{"formula": "Zr₁₀Al₆O", "sg": "P3̄1m", "case": "neutral native aluminum interstitial (Alᵢ), 34-atom simulation cell", "xc": "PBE", "largest host-atom relaxation distance [Å]": 0.265}
{"formula": "Si₄Ge₃C", "sg": "P4̄3m", "xc": "PBEsol", "cell length a [Å]": 5.234}
{"formula": "NbW₂SnS₈", "sg": "P6̄m2", "case": "selenium atom occupying a sulfur lattice site (SeS) (site 2 of 4), 1-in-24 replacement", "xc": "r2SCAN+rVV10", "ΔE_sub [eV]": 0.5}
{"formula": "CdGeSe3", "sg": "R3m", "case": "sheet, 3 layers", "xc": "rVV10", "mean nearest-neighbour distance [Å]": 2.724, "out-of-plane distance between the outermost atoms [Å]": 24.04, "average interlayer spacing [Å]": 8.770}
{"formula": "ordered Hf₀.₈Zr₀.₂S₂", "sg": "C2/m", "case": "two-dimensional (2D) nanosheet, 2-layer", "xc": "LDA", "IP [eV]": 6.4}
{"formula": "Y5Ir3", "sg": "P4/ncc", "xc": "PBE", "formation energy [eV per atom]": -0.8}
{"formula": "Ge11Si", "sg": "P3m1", "case": "neutral Ge vacancy (site 4 of 11), 36-atom cell", "xc": "PBEsol", "mean outward NN displacement Δr around the defect [Å]": -0.482, "largest host-atom relaxation distance [Å]": 0.494}
{"formula": "CoAuSe₄ (0 1 0) surface", "sg": "P2₁/c", "case": "film thickness 9.0 Å", "xc": "SevenNet-l3i5 (machine-learned potential)", "surface energy per unit area [J m⁻²]": 0.1}
{"formula": "Ba₃Al₂Si₂ (1 0 0) surface", "sg": "Immm", "case": "film thickness 10.6 Å", "xc": "PBEsol", "WF [eV]": 3.0}
{"formula": "zincblende CuCl (1 1 0) surface", "sg": "F4̄3m", "case": "film thickness 5.6 Å", "xc": "LDA", "remark": "doubtful: it includes the strain energy of another functional's geometry", "surface energy per unit area [J m⁻²]": 0.1}
{"formula": "In₂AlP₂Sb", "sg": "I4̄m2", "case": "lead atom occupying an indium lattice site (PbIn), 1-in-10 replacement", "xc": "HSE06+D3(BJ)", "computed energy gap between occupied and unoccupied states [eV]": 0.138, "largest local magnetic moment (spin contribution) [μ_B]": 0.077}
{"formula": "Na₂PS₃ (1 1 0) surface", "sg": "C2/m", "case": "film thickness 11.1 Å", "xc": "PBEsol", "mean nearest-neighbour distance [Å]": 2.285, "film thickness t from the outermost nuclear positions [Å]": 9.858, "separation of the closest pair of atoms [Å]": 2.014}
{"formula": "CrSi", "sg": "P2₁3", "xc": "PET-OMat-S (machine-learned potential)", "formation energy [eV per atom]": -0.3, "measured": "formation enthalpy -13.1 kcal/mol, or -0.284 eV/atom (298 K)"}
{"formula": "CaMgFeH₆", "sg": "F4̄3m", "case": "indium atom occupying an iron lattice site (InFe), 1-in-4 replacement", "xc": "PBEsol", "remark": "doubtful", "total spin magnetic moment of the cell [μ_B]": 0.407, "largest local magnetic moment (spin contribution) [μ_B]": 0.097}
{"formula": "InAl₂As₂Sb (0 1 0) surface", "sg": "Imm2", "case": "film thickness 6.4 Å", "xc": "PBEsol", "mean nearest-neighbour distance [Å]": 2.543, "film thickness t from the outermost nuclear positions [Å]": 4.982, "separation of the closest pair of atoms [Å]": 2.455}
{"formula": "CuPt-ordered InGaP2", "sg": "R3m", "case": "(11-20) surface, 6.1 Å film", "xc": "HSE06@PBE", "computed band gap [eV]": 1.2, "measured": "bulk InGaP2 (CuPt-ordered, R3m): band gap 1.8 eV (298 K, approximate, spontaneously ordered sample)"}
{"formula": "ordered Hf₀.₅Zr₀.₅Se₂", "case": "neutral antisite hafnium on the zirconium sublattice (HfZr) in a sheet, 36-atom simulation cell", "xc": "PBEsol", "electron affinity (EA) [eV]": 5.1}
{"formula": "In3As2Sb", "sg": "P1", "case": "Ga substituting for In (site 4 of 6), 1 in 12", "xc": "PBEsol", "ΔE_sub [eV]": -0.1}
{"formula": "TlGaTe₂ (1 0 0) surface", "sg": "I4/mcm", "case": "film thickness 12.5 Å", "xc": "LDA", "computed band gap [eV]": 0.6, "measured": "bulk TlGaTe2 (I4/mcm): band gap 1.2 eV (indirect)"}
{"formula": "LaYO₃ (0 1 0) surface", "sg": "P2₁/m", "case": "film thickness 5.7 Å", "xc": "PBE0@PBE", "electron affinity (EA) [eV]": 0.8}
{"formula": "KAlTe₂", "sg": "I4/mcm", "xc": "r2SCAN", "maximum zone-centre vibrational frequency of the computational cell [cm⁻¹]": 343.4}
{"formula": "normal spinel Mg₂SnO₄", "xc": "rigid-ion Morse (force field)", "G_VRH [GPa]": 49.04, "VRH-averaged elastic modulus E [GPa]": 132.5, "second-order elastic constant C11 [GPa]": 173.5, "second-order elastic constant C12 [GPa]": 135.9, "second-order elastic constant C44 [GPa]": 91.14, "isotropic Poisson ratio (VRH)": 0.351}
{"formula": "TiVS₄", "sg": "P2/m", "case": "two-dimensional (2D) nanosheet, 1L", "xc": "LDA (VWN)", "remark": "doubtful", "largest local magnetic moment (spin contribution) [μ_B]": 0.006}
{"formula": "ScGaAl₂N₄", "sg": "P4̄2m", "xc": "PET-OMat-S (machine-learned potential)", "cell volume per atom [Å³ per atom]": 12}
{"formula": "PtGe₂ (0 1 0) surface", "sg": "Pnnm", "case": "film thickness 15.5 Å", "xc": "PBEsol", "electronic density of states near the Fermi level (within about 0.2 eV) [states/eV per atom]": 0.447}
{"formula": "Ti₂CN", "sg": "R3̄m", "xc": "PBE", "electronic density of states near the Fermi level (within about 0.4 eV) [states/eV per atom]": 0.308}
{"formula": "CuGaTe₂", "sg": "R3m", "case": "magnesium atom occupying a copper lattice site (MgCu), 1-in-7 replacement", "xc": "PBEsol", "ΔE_sub [eV]": -0.8}
{"formula": "ordered Zr₀.₂Ti₀.₈N", "sg": "I4/m", "case": "molybdenum atom occupying a titanium lattice site (MoTi), 1-in-16 replacement", "xc": "LDA", "remark": "doubtful: it includes the strain energy of another functional's geometry", "ΔE_sub [eV]": 3.1}
{"formula": "ordered Hf₀.₇₅Ti₀.₂₅O₂ (0 1 0) surface", "sg": "Immm", "case": "film thickness 10.0 Å", "xc": "LDA", "surface energy per unit area [J m⁻²]": 1.4}
{"formula": "ordered Sc₀.₅Ga₀.₅N (112̄0) surface", "sg": "P3m1", "case": "film thickness 6.7 Å", "xc": "LDA", "computed band gap [eV]": 2.0}
{"formula": "ilmenite-type MgGeO₃ (0001) surface", "sg": "R3̄", "case": "film thickness 9.2 Å", "xc": "MACE-MPA-0 (machine-learned potential)", "surface energy per unit area [J m⁻²]": 1.0}
{"formula": "PbSrHf₂O₆", "sg": "P4/mmm", "xc": "MACE-MPA-0 (machine-learned potential)", "cell volume per atom [Å³ per atom]": 14}